Computed values

formula; symmetry; case; functional; energy of the cheapest swap of Ag and Sn [eV]
Ag2BaS4Sn; I222, No. 23; elements: Ag and Sn; r²SCAN; 2.23